DFT results

r2SCAN meta-GGA gives Sc₂MgMo in Pmmm a colour parameter L* of 77, a CIELAB red-green coordinate a* of -4, a CIELAB b* of 0.00 and a chroma C* of 4.